Formula	Case	Method	Remark	Result
monoclinic ZrO$_{2}$($\bar{1}$11), hydroxylated (4.5 bridging OH per nm²)	reaction [C4H8O]H* + HfCl4 → [C4H8O]HfCl3* + HCl at a full inhibitor layer of butanal (bound by butanal + H* → C4H9O*; 3.0 per nm²), less one molecule per cell,, 1.33 nm² of surface per supercell	ωB97M-V//r²SCAN+rVV10	not checked against measurements	overall reaction energy, separated reactants to separated products -0.82 eV
CH$_{3}$C(CH$_{2}$)CH$_{3}$ adsorbate on the Si termination of hexagonal MoSi$_{2}$(10$\bar{1}$1)	-	r²SCAN+rVV10//rev-vdW-DF2	the same calculation in rev-vdW-DF2 missed its lab check on binding energies	G$_{ads}$ (harmonic), 10 Pa, 200 °C -0.15 eV; G$_{ads}$ (harmonic), 10 Pa, 300 °C 0.13 eV; G$_{ads}$ (harmonic), 10 Pa, 400 °C 0.40 eV